DFT results

compound, space group, case, functional, remark, result
wolframite-type scandium niobate, -, "Nb 3d core level, reference: niobium, in space group 229", DFT-r2SCAN, -, EB measured from E_VBM 204.58 eV; core-level binding energy shift 2.28 eV; initial-state CLS 0.45 eV; screening contribution to the core-level shift 1.83 eV
SrMnSbF, "P4/nmm, No. 129", -, DFT-r2SCAN, -, rms vibrational amplitude of strontium in the c direction at 298 K 0.110 Å; Sr RMS displacement ⊥ c at 298 K 0.096 Å; rms vibrational amplitude of manganese in the c direction at 298 K 0.111 Å; Mn RMS displacement ⊥ c at 298 K 0.099 Å; rms vibrational amplitude of antimony in the c direction at 298 K 0.097 Å; Sb RMS displacement ⊥ c at 298 K 0.095 Å
SrZr2F10, C2/c, electrons, HSE06 + SOC, -, Seebeck coefficient α for a doping density of 1e+18/cm³ at 300 K -673 uV/K; Seebeck coefficient α for a doping density of 1e+19/cm³ at 300 K -475 uV/K; Seebeck coefficient α for a doping density of 1e+20/cm³ at 300 K -276 uV/K; Seebeck coefficient α for a doping density of 1e+21/cm³ at 300 K -87 uV/K
Hf2TiO6, "P42/mnm, No. 136", -, DFT-r2SCAN, -, "wavenumber ν̃ of the most intense IR line 183 cm⁻¹; integrated IR intensity (strongest peak) 4760 km/mol; total intensity of the IR-active modes 14633 km/mol; ωLO,max 753 cm⁻¹"
AgPdCrO4, "Imma, No. 74", -, r2SCAN+U, -, average Ag vibrational frequency ωav 104 cm⁻¹; average Pd vibrational frequency ωav 249 cm⁻¹; average Cr vibrational frequency ωav 306 cm⁻¹; average O vibrational frequency ωav 464 cm⁻¹
Sr3In11, Immm, -, DFT-r2SCAN, -, pressure coefficient of the highest-frequency mode 6.4 cm-1/GPa; mode Grüneisen parameter γ(ω_max) 1.60; minimum of −∂ln ωi/∂ln V over modes with ωi ≥ 50 cm-1 1.3; volumetric elastic modulus 40 GPa
LaAuSn, P63mc, electrons, r2SCAN + SOC, "The undoped crystal's own electrons and holes change the coefficient by 10 μV/K or more up to 10²¹ per cm³ at 300 K, up to 10²¹ at 600 K and up to 10²¹ at 900 K, and the second set's often at heavier doping and lower temperature too. Those values, of which some even have their sign reversed, hang on the overlap, and on giving electrons and holes the same relaxation time. r2SCAN can close a real gap", Seebeck coefficient α for a doping density of 1e+18/cm³ at 600 K -15 uV/K; Seebeck coefficient α for a doping density of 1e+19/cm³ at 600 K -17 uV/K; Seebeck coefficient α for a doping density of 1e+20/cm³ at 600 K -39 uV/K; Seebeck coefficient α for a doping density of 1e+21/cm³ at 600 K -103 uV/K
GaZrSbO6, "P42nm, No. 102", -, DFT-r2SCAN, -, root-mean-square displacement of Ga along one axis at 298 K 0.063 Å; root-mean-square displacement of Zr along one axis at 298 K 0.064 Å; root-mean-square displacement of Sb along one axis at 298 K 0.053 Å; root-mean-square displacement of O along one axis at 298 K 0.073 Å